Computed values

Calculations on a sheet of In4Te2SeS with hybrid DFT (HSE06) (remark: doubtful: differences from other cells or methods may come from unequal k-meshes, smearings or other settings) yield an ionization energy of 6.13 eV.

With HSE03, we obtain for a two-dimensional structure of BiSbSe3 (remark: doubtful) an ionization energy of 5.88 eV.